{"compound": "tetragonal ZrWMo", "space_group": "I4mm", "method": "DFT (LDA)", "density of states within about 0.2 eV of the Fermi energy [states/eV per atom]": 0.694, "⟨vF⟩ [10⁵ m/s]": 5.023}
{"compound": "tetragonal TaMo8", "space_group": "I4/mmm", "system": "under 1.5 GPa pressure", "method": "M11-L", "density of states within about 0.2 eV of the Fermi energy [states/eV per atom]": 0.450}
{"compound": "YB2C2", "space_group": "I4/mcm", "method": "HLE17", "density of states within about 0.2 eV of the Fermi energy [states/eV per atom]": 0.183}
{"compound": "cubic HfIr3", "space_group": "Pm-3m", "system": "strained +2.25% in shear between [001] and [110]", "method": "DFT (LDA)", "density of states within about 0.2 eV of the Fermi energy [states/eV per atom]": 0.718, "⟨vF⟩ [10⁵ m/s]": 4.960}
{"compound": "tetragonal CdSb2", "space_group": "I4122", "method": "DFT (PBEsol)", "density of states within about 0.2 eV of the Fermi energy [states/eV per atom]": 0.135}
{"compound": "hexagonal Be5Ti", "space_group": "P6/mmm", "method": "HISS", "density of states within about 0.2 eV of the Fermi energy [states/eV per atom]": 0.217, "Voigt–Reuss–Hill shear modulus [GPa]": 142.4, "Hill Young's modulus EH [GPa]": 316.8, "elastic constant C11 [GPa]": 294.6, "elastic constant C12 [GPa]": 78.49, "elastic constant C13 [GPa]": 40.42}
{"compound": "tetragonal Gd5AsSb4", "space_group": "I4/mmm", "method": "PBEsol+U", "density of states within about 0.2 eV of the Fermi energy [states/eV per atom]": 0.151, "spin polarisation in the vicinity of the Fermi level [%]": 9.79, "largest local magnetic moment (spin contribution) [μB]": 7.070}
{"compound": "tetragonal FeNi2HgN", "space_group": "P4/mmm", "system": "using the FeNi2ZnN cell parameters", "method": "DFT (PBEsol)", "density of states within about 0.2 eV of the Fermi energy [states/eV per atom]": 0.846, "spin polarisation in the vicinity of the Fermi level [%]": -20.33, "largest local magnetic moment (spin contribution) [μB]": 1.627}
{"compound": "Au2SnGeTe4", "space_group": "Fmm2", "system": "on the lattice of Ag2SnGeTe4", "method": "optB88-vdW", "density of states within about 0.2 eV of the Fermi energy [states/eV per atom]": 0.284}
{"compound": "tetragonal Zr2As", "space_group": "I4/mmm", "system": "under 8 GPa pressure", "method": "DFT (PBEsol)", "density of states within about 0.2 eV of the Fermi energy [states/eV per atom]": 0.554}
{"compound": "tetragonal Pt3Ni2Au", "space_group": "P4/mmm", "system": "under 10 GPa pressure", "method": "HISS", "density of states within about 0.2 eV of the Fermi energy [states/eV per atom]": 0.302, "spin polarisation in the vicinity of the Fermi level [%]": -22.80, "largest local magnetic moment (spin contribution) [μB]": 1.408}
{"compound": "tetragonal Pd3NiSi2", "space_group": "P-4m2", "method": "DFT (r2SCAN)", "remark": "doubtful", "density of states within about 0.2 eV of the Fermi energy [states/eV per atom]": 0.519}
{"compound": "tetragonal LaPtAs", "space_group": "I41md", "system": "+3% biaxial strain parallel to (110), zero out-of-plane strain", "method": "DFT (PBEsol)", "density of states within about 0.2 eV of the Fermi energy [states/eV per atom]": 0.505, "strain energy [meV atom⁻¹]": 31.55, "⟨σ∥⟩ (tension positive) [GPa]": 7.012}
{"compound": "orthorhombic CaCu", "space_group": "Cmcm", "method": "r2SCAN+SOC", "density of states within about 0.2 eV of the Fermi energy [states/eV per atom]": 0.518, "⟨vF⟩ [10⁵ m/s]": 5.770}
{"compound": "trigonal Hf2VS2Se4", "space_group": "P3m1", "system": "using the Hf2ZrS2Se4 cell parameters", "method": "PBEsol+SOC", "density of states within about 0.2 eV of the Fermi energy [states/eV per atom]": 0.446, "largest local magnetic moment (spin contribution) [μB]": 1.360, "magnitude of the largest atomic orbital magnetic moment [μB]": 0.031}
{"compound": "tetragonal Mg2La2Pd", "space_group": "I4/mmm", "method": "OFR2", "density of states within about 0.2 eV of the Fermi energy [states/eV per atom]": 0.884}
{"compound": "V2Tl", "space_group": "I4/mmm", "method": "rSCAN", "density of states within about 0.2 eV of the Fermi energy [states/eV per atom]": 0.640, "⟨vF⟩ [10⁵ m/s]": 3.841}
{"compound": "Ga2Al2N3Sb", "space_group": "C2", "method": "DFT (r2SCAN)", "density of states within about 0.2 eV of the Fermi energy [states/eV per atom]": 0.033}
{"compound": "tetragonal Nb2VRh", "space_group": "P4/mmm", "system": "+4.5% isotropic strain within the (001) plane", "method": "DFT (r2SCAN)", "density of states within about 0.2 eV of the Fermi energy [states/eV per atom]": 0.912, "⟨vF⟩ [10⁵ m/s]": 3.138, "strain energy [meV atom⁻¹]": 59.48, "⟨σ∥⟩ (tension positive) [GPa]": 12.67}
{"compound": "inverse Heusler Mn2NiGa", "space_group": "F-43m", "method": "r2SCAN-L", "density of states within about 0.2 eV of the Fermi energy [states/eV per atom]": 1.427, "⟨vF⟩ [10⁵ m/s]": 1.913, "spin polarisation in the vicinity of the Fermi level [%]": -71.23, "largest local magnetic moment (spin contribution) [μB]": 3.501}
{"compound": "trigonal BaSi2", "space_group": "P-3m1", "method": "DFT (PBEsol)", "density of states within about 0.2 eV of the Fermi energy [states/eV per atom]": 0.375, "⟨vF⟩ [10⁵ m/s]": 5.743, "Voigt–Reuss–Hill shear modulus [GPa]": 39.79, "Hill Young's modulus EH [GPa]": 97.10, "elastic constant C11 [GPa]": 120.0, "elastic constant C12 [GPa]": 37.13}
{"compound": "orthorhombic AgZrZnSn", "space_group": "Pmmm", "method": "DFT (r2SCAN)", "density of states within about 0.2 eV of the Fermi energy [states/eV per atom]": 0.320, "⟨vF⟩ [10⁵ m/s]": 6.835, "orientationally averaged unscreened plasma frequency [eV]": 4.793, "orientation-averaged ρλ product [10⁻¹⁶ Ω m²]": 16.11}
{"compound": "hexagonal MoAl", "space_group": "P63/mmc", "method": "DFT (LDA)", "density of states within about 0.2 eV of the Fermi energy [states/eV per atom]": 0.653, "⟨vF⟩ [10⁵ m/s]": 5.784}
{"compound": "T′-La2CuO4", "system": "-0.75% isotropic strain within the (100) plane", "method": "DFT (r2SCAN)", "density of states within about 0.2 eV of the Fermi energy [states/eV per atom]": 0.109, "strain energy [meV atom⁻¹]": 1.011, "⟨σ∥⟩ (tension positive) [GPa]": -1.554}
{"compound": "tetragonal Si5C", "space_group": "I-4m2", "system": "+2.25% biaxial strain parallel to (001), zero out-of-plane strain", "method": "DFT (PBEsol)", "density of states within about 0.2 eV of the Fermi energy [states/eV per atom]": 0.053, "strain energy [meV atom⁻¹]": 12.65, "⟨σ∥⟩ (tension positive) [GPa]": 5.343}
{"compound": "TaS", "space_group": "P63/mmc", "method": "DFT (r2SCAN)", "density of states within about 0.2 eV of the Fermi energy [states/eV per atom]": 0.571, "⟨vF⟩ [10⁵ m/s]": 6.534}
{"compound": "tetragonal BaPt2Zn2", "space_group": "I4/mmm", "system": "strained +2.25% in shear between [100] and [001]", "method": "hybrid DFT (HSE06)", "density of states within about 0.2 eV of the Fermi energy [states/eV per atom]": 0.270, "strain energy [meV atom⁻¹]": 1.297, "shear stress τ [GPa]": 0.851}
{"compound": "hexagonal Li3Ru", "space_group": "P63/mmc", "method": "hybrid DFT (HSE06)", "density of states within about 0.2 eV of the Fermi energy [states/eV per atom]": 0.426, "spin polarisation in the vicinity of the Fermi level [%]": -60.41, "largest local magnetic moment (spin contribution) [μB]": 1.543}
{"compound": "AuSn", "space_group": "P6/mmm", "method": "DFT (PBEsol)", "density of states within about 0.2 eV of the Fermi energy [states/eV per atom]": 0.493}
{"compound": "tetragonal Pt3Cd", "space_group": "P4/mmm", "method": "BEEF-vdW", "density of states within about 0.2 eV of the Fermi energy [states/eV per atom]": 1.221, "⟨vF⟩ [10⁵ m/s]": 3.258, "Voigt–Reuss–Hill shear modulus [GPa]": 51.61, "Hill Young's modulus EH [GPa]": 140.4, "elastic constant C11 [GPa]": 247.7, "elastic constant C12 [GPa]": 102.9}
{"compound": "hexagonal WH", "space_group": "P63/mmc", "system": "-1.5% isotropic strain within the (0001) plane", "method": "DFT (LDA)", "density of states within about 0.2 eV of the Fermi energy [states/eV per atom]": 0.335, "⟨vF⟩ [10⁵ m/s]": 4.907, "strain energy [meV atom⁻¹]": 7.395, "⟨σ∥⟩ (tension positive) [GPa]": -9.312}
{"compound": "tetragonal CaIrSn", "space_group": "P4/nmm", "system": "under 6 GPa pressure", "method": "hybrid DFT (HSE06)", "density of states within about 0.2 eV of the Fermi energy [states/eV per atom]": 0.360}